Crystal; Symmetry; Case; Method; Work function [eV]
CoSr2O4(1 0 1) slab; I4/mmm, #139; a half layer of O termination above CoO; r2SCAN; 5.88